DFT results

- WO3 in P21/c, interstitial Cl: DD-RSH-CAM (remark: a lower state may be missing; a further charge may be stable; this method missed its lab check) most positive stable charge 3 e, lowest charge state that is stable -1 e
- initially bare m-HfO2(-111) after adsorption of 5.3 HF/nm², removal of one surface atom as H2O(g), 1.31 nm² surface cell: rev-vdW-DF2//r2SCAN+rVV10 (remark: not checked against measurements; a rebuilt layer, which a real surface needn't reach; an upper bound) removal energy at the easiest site found, with any ligands taken from the surface 1.25 eV
- displacement of 2 H2O from aqueous [Y(H2O)8]³⁺ by one C5H7O2⁻ anion to form [Y(C5H7O2)(H2O)6]²⁺, ligand, in any protonation state: acetylacetonate: PBE0-D3(BJ)/SMD//B3LYP-D4 with 12 explicit outer waters (remark: the same calculation in ωB97M-V/SMD missed its lab check; the method's mean absolute error on like measurements is 2.2 log units) base-10 logarithm of the binding constant K at 25 °C 9.3
- reaction Ru(acac)2* → Ru(acac)* + acac* on Al-terminated RuAl(100), acac: acetylacetonate: r2SCAN+rVV10//rev-vdW-DF2 (remark: the same calculation in rev-vdW-DF2 missed its lab check) activation energy from the adsorbed reactant 0.90 eV
- free pair of neutral palladium and lead atoms, pair potential normalized to the Coulomb repulsion of the bare nuclei, lowest electronic state obtained: scalar-relativistic r2SCAN (remark: not checked against measurements) V(r)/[Z₁Z₂e²/(4πε₀r)] at a separation of 0.4 Å 0.0616, V(r)/[Z₁Z₂e²/(4πε₀r)] at a separation of 0.45 Å 0.0484, V(r)/[Z₁Z₂e²/(4πε₀r)] at a separation of 0.5 Å 0.0388, V(r)/[Z₁Z₂e²/(4πε₀r)] at a separation of 0.6 Å 0.0260, V(r)/[Z₁Z₂e²/(4πε₀r)] at a separation of 0.7 Å 0.0176, V(r)/[Z₁Z₂e²/(4πε₀r)] at a separation of 0.8 Å 0.0119
- free pair of neutral sodium and magnesium atoms, lowest electronic state obtained, classical binary collision, repulsive part of the potential only, magnesium on sodium at rest, incident energy in the lab frame: scalar-relativistic r2SCAN (remark: not checked against measurements) cross-section for nuclear stopping at an energy of 206 eV 237 eV Å², cross-section for nuclear stopping at an energy of 617 eV 388 eV Å², cross-section for nuclear stopping at an energy of 2057 eV 512 eV Å², cross-section for nuclear stopping at an energy of 6172 eV 613 eV Å²
- CoCp(CO)2 adsorbed on Co/Si-terminated CoSi(100): rev-vdW-DF2 (remark: this method missed its lab check on binding energies) G_ads (harmonic), 10 Pa, 200 °C -0.80 eV, G_ads (harmonic), 10 Pa, 300 °C -0.52 eV, G_ads (harmonic), 10 Pa, 400 °C -0.23 eV
- zinc-blende GeSi in F-43m, Pt on Si's site, ordered model, neutral, 1e20 defects/cm³: r2SCAN + T-matrix and Boltzmann transport (remark: this method missed its lab check; rough, as its electronic state depends on the k-points; the real, disordered material conducts heat much less well; rough, as an atom is too loosely held to be harmonic) mean phonon-defect scattering rate τ⁻¹ at 0.5 THz from the mass perturbation V_M alone 0.055 ns⁻¹, mean phonon-defect scattering rate τ⁻¹ at 1 THz from the mass perturbation V_M alone 1.2 ns⁻¹, mean phonon-defect scattering rate τ⁻¹ at 1.5 THz from the mass perturbation V_M alone 13 ns⁻¹, mean phonon-defect scattering rate τ⁻¹ at 2 THz from the mass perturbation V_M alone 180 ns⁻¹, mean phonon-defect scattering rate τ⁻¹ at 3 THz from the mass perturbation V_M alone 55 ns⁻¹, mean phonon-defect scattering rate τ⁻¹ at 4 THz from the mass perturbation V_M alone 38 ns⁻¹
- magnesium oxide in Fm-3m, no. 225, Zn_i center, in the lowest-energy configuration along its migration path: HSE06 (remark: not checked against measurements) isotropic elastic dipole in charge state +2 with the Fermi level at the VBM (positive for lattice expansion) 24.9 eV
- OH-terminated α-quartz SiO2(0001) with 9.7 OH nm⁻² as geminal silanols, surface O atom (bonded to Si, and to W of the adsorbate; accepting an H bond from O; 0.3 Å above the adsorbate-free surface's top heavy atom) beside reacted W(NtBu)2(NMe2)2 (turned into C12H31N4W (with H from the slab, on O)), at a coverage of 0.70/nm²: PBEsol ΔSCF on r2SCAN+rVV10 geometries (remark: its lab check passed, but had no case like this; other products may be lower) E_B(O 1s) (adsorbate-free surface E_vac = 0, calibrated to one experimental line) 536.33 eV, ΔE_B(O 1s) relative to the substrate line -1.65 eV
- non-crystalline InGaZnO4, O atom (bonded to 1 In, 1 Ga and 1 Zn; 2.82 Å from the defect) at an O vacancy holding one H (charge -1; as H on metal; the missing O was bonded to 1 Ga and 2 Zn; nearest metals Ga at 1.7 Å, Zn at 1.9 Å, Zn at 2.1 Å, Ga at 3.2 Å and Ga at 3.6 Å): r²SCAN (remark: not checked against measurements; a learned potential made the glass; it may ionize in a larger cell; metals trap two of the electrons, and in HSE06 such forms are almost never as stable as charge +1; without the cell's charged background, about 0.2 eV higher per unit of positive charge; with the core hole its sign may differ) initial-state contribution to the O 1s binding energy shift from the average over O atoms in the defect-free film -0.11 eV, O 1s binding energy shift without final-state effects, relative to the same atom in the absence of the defect 0.23 eV
- the gas-phase ion-pair formation e⁻ + Si(NEtMe)(OMe)3 → Si(OMe)3⁻ + NEtMe⁺ (rearranged) + e⁻: PBE0-D3(BJ)//ωB97X-D3(BJ) (remark: not checked against measurements) thermochemical threshold at 0 K 8.11 eV
- H-passivated Si(110) surface with one H bonded to each top-layer Si, band of the antisymmetric C-H stretch of CH3 bonded to Si (6 modes per cell) at the reacting site after the step Si-H* + SiMe3(NMe2) → Si-SiMe3* + HNMe2, cell area 1.3 nm²: PBEsol (remark: not checked against measurements; the product may have lower forms) infrared intensity per cell for polarization perpendicular to the surface 9.3 km/mol
- the gas-phase reaction MoO2Br2 → MoOBr2 + O: ωB97M-V//PBE0-D3(BJ) (remark: not checked against measurements; unsure, as CCSD(T) disagrees) reaction enthalpy for bond cleavage at 298 K 557.5 kJ mol⁻¹, reaction Gibbs free energy at 298 K and 1 bar 510 kJ mol⁻¹, reaction Gibbs free energy at 500 K and 1 bar 478 kJ mol⁻¹, reaction Gibbs free energy at 700 K and 1 bar 446 kJ mol⁻¹
- Si2N2O in Cmc21, Al on Si's site, charge +1, spin 1, about C1 symmetry, nucleus: O with 2 Si at 1.60 to 1.64 Å, 2.65 Å from the atom with the most spin, mean of 2 alike: r2SCAN on HSE06 geometries ¹⁷O NQCC -4.73 MHz, local spin population from Voronoi analysis 0.030 electrons
- the reaction Rh(acac)(cod)(g) + 3/4 CH3CH2OH(g) → Rh(s) + 7/4 CH2CO(g) + 5 C2H4(g) + CO(g), acac: acetylacetonate, cod: 1,5-cyclooctadiene: RPBE//rev-vdW-DF2 (remark: this method missed its lab check, putting depositions too far uphill) ΔE_el for the reaction 4.65 eV, Δ_rG at 200 °C, p_i = 1 bar for every gas -0.99 eV, Δ_rG at 300 °C, p_i = 1 bar for every gas -2.03 eV, Δ_rG at 400 °C, p_i = 1 bar for every gas -3.06 eV
- a-SiO2/a-InGaZnO4 stack, O atom (bonded to 1 Si at 1.64 Å and 2 In at 2.15 to 2.23 Å; 3.2 Å from the defect's centre; 0.1 Å into the amorphous InGaZnO4 from the interface) at an O vacancy with added N (charge +3; spin moment 2 μB; 0.2 Å into the amorphous InGaZnO4 from the interface) in a stack: HSE06 ΔSCF (remark: atoms' shifts narrowly missed their lab check; one small model of the interface; the mean of any spin-split line; includes a wider rearrangement of the stack; atoms move off their sites) oxygen 1s binding energy minus its average over the interior of the amorphous InGaZnO4 lacking the defect 1.66 eV
- zirconia in P42/nmc, no. 137, tetragonal structure, in tension along [001], other stresses relaxed: r²SCAN frequency of the softest non-translational phonon mode in a small supercell under 2.5% tensile strain (negative values denote imaginary modes) 2.02 THz
- gaseous In(allyl)Me2, name: (allyl)dimethylindium: ωB97M-V//ωB97X-D3(BJ) weight of C-centered 2p orbitals in the vertical-ionization hole orbital 83 %, weight of In-centered 5p orbitals in the vertical-ionization hole orbital 8 %, root-mean-square (RMS) radius of the orbital from which the electron is removed in vertical ionization 2.0 Å
- atomic I adlayer on Ni(111), surface cell area 0.85 nm²: RPBE//rev-vdW-DF2 (remark: not checked against measurements) integral formation energy per adsorbate at 8.3 nm⁻², referred to gaseous I2 -0.78 eV
- free pair of neutral lithium and gallium atoms, lowest of the calculated electronic states: scalar-relativistic r2SCAN energy of the next electron configuration found above the lowest at 2 Å separation 0.23 eV, energy of the next electron configuration found above the lowest at 2.2 Å separation 0.52 eV
- amorphous In-Zn mixed oxide with a molar In-to-Zn ratio of 1:5, Zn atom (with a share of the trapped electrons; neighbours O at 1.91, 2.02 and 2.07 Å; nearest metal Zn at 2.58 Å; 1.79 Å from the defect) at an O vacancy (charge 0; the missing O was bonded to 1 In and 3 Zn; nearest metals Zn at 1.7 Å, Zn at 1.8 Å, Zn at 2.1 Å, In at 2.2 Å and Zn at 2.9 Å): r2SCAN ΔSCF (remark: not checked against measurements; a learned potential made the glass; it may ionize in a larger cell) E_B(Zn 2p) − ⟨E_B(Zn 2p, defect-free film)⟩ -0.33 eV
- gaseous W(NO), name: nitrosyltungsten: ωB97M-V without VV10//ωB97X-D3(BJ) (remark: not checked against measurements; a ground state's spin is unsure; spin-contaminated) α_iso (static, electronic) 11.7 Å³
- Ca/O co-substituted wurtzite Al0.67Sc0.33N (2.08% of cation sites Ca, 2.08% of anion sites O), fully relaxed, single Al31Sc16CaN47O SQS, single domain: HSE06 (remark: not checked against measurements) piezoelectric constant e33 2.70 C/m2, piezoelectric constant e31 -0.74 C/m2, piezoelectric constant e15 -0.24 C/m2, effective piezoelectric stress coefficient e31,f of a clamped film -2.59 C/m2
- interstitial Cu in amorphous As2Se3, q = 0, mean over supercells: DD-PBE0 on r2SCAN geometries (remark: not checked against measurements; a learned potential made the glass; charge or spin leaves the guest in some cells; the guest binds to a flaw of the glass in some cells) barrier for 10 Å migration out of its deepest site 0.70 eV
- the gas-phase reaction Mo(CO)5(thf) → Mo(CO)5 + THF, thf: tetrahydrofuran: a collision-limit estimate on ωB97M(2)//PBE0-D3(BJ) (remark: not checked against measurements) log10 of an upper bound on the high-pressure rate constant in s⁻¹ at 200 °C 6.0, log10 of an upper bound on the high-pressure rate constant in s⁻¹ at 300 °C 8.2, log10 of an upper bound on the high-pressure rate constant in s⁻¹ at 400 °C 9.8
- interstitial Mo in amorphous SiBCN containing 8% H, q = +1, mean over supercells: r²SCAN (remark: the glass is a bond-switching model; an electronic state is unsure) Q_Bader(Mo) at the saddle point of the migration path 1.09 e, total magnetic moment at the transition state of migration 2.3 μB, nearest-neighbor distance of Mo at the transition state of migration 1.92 Å, strain energy of the glass at the transition state of migration 2.26 eV
- beta-Si3N4 in P63/m, Al on Si's site next to interstitial O, charge 0, spin 1/2, about C1 symmetry, nucleus: Si with 4 N at 1.73 to 1.74 Å, 3.29 Å from the atom with the most spin: HSE06 (remark: the isotropic part lacks core polarization) Fermi-contact hyperfine coupling a for silicon-29 15.0 MHz, anisotropic part b of the silicon-29 hyperfine interaction (where A∥ = a + 2b) -0.52 MHz
- C2H4 adsorbed on Mo(110): RPBE//rev-vdW-DF2 (remark: the same calculation in rev-vdW-DF2 missed its lab check on binding energies) G_ads (harmonic), 10 Pa, 200 °C 0.24 eV, G_ads (harmonic), 10 Pa, 300 °C 0.50 eV, G_ads (harmonic), 10 Pa, 400 °C 0.75 eV
- unsupported (101) nanosheet comprising 6 cationic layers of t-Hf0.5Zr0.5O2 (P42/nmc), indexed on a 3.6 × 3.6 × 5.2 Å cell, Hf and Zr in alternate planes, bare, doped with 2 La for Hf and 1 O vacancy per 45 Å² cell, dopants in the middle layers: one-shot HSE06 on r2SCAN+rVV10 orbitals and geometries (remark: not checked against measurements; includes the doped film's leaving its phase; the k-mesh can miss a band edge) ionization energy of the surface with the higher vacuum level 7.71 eV, ionization energy (IE) on the side with the lower vacuum energy 7.21 eV, electron affinity E_ea of the termination with the higher vacuum energy 2.44 eV, E_EA on the low-vacuum-level side of the slab 1.94 eV, computed band gap E_g (counting any surface states) 5.3 eV
- reaction Co(CH3N(CH2)CH2CH2N(CH3)CH3)* → Co* + CH3N(CH2)CH2CH2N(CH3)CH3* on Al/Co-terminated CoAl(110): RPBE//rev-vdW-DF2 (remark: this method puts whole depositions too far uphill; may include the slab's own magnetism; the program warned about an electronic state) energy change of the surface reaction, each species adsorbed on its own 0.57 eV
- amorphous In-Ga mixed oxide with a molar In-to-Ga ratio of 1:2, O atom (bonded to 2 In and 1 Ga at 1.95 to 2.27 Å), defect-free quenched configuration #1: r²SCAN (remark: such values missed their lab check; a learned potential made the glass) ¹⁷O quadrupolar coupling constant C_Q 5.22 MHz, EFG tensor asymmetry 0.56